Calculated properties

rhombohedral ordered Bi₂Te₁.₅Se₁.₅ in R3̄m; LDA (VWN) (remark: doubtful: it includes the strain energy of another functional's geometry); Bi₂Te₃–Bi₂Se₃ mixing energy (R3̄m endmembers as reference): 8.920 meV atom⁻¹